Simulation summary

BiSbTe<sub>3</sub> (No. 10), As<sub>Sb</sub> defect, an ordered alloy
functional: DD-RSH-CAM
distance from the As atom to its nearest neighbour, Te (charge 0): 2.75 Å
displacement of the As atom from the lattice site (charge 0): 0.02 Å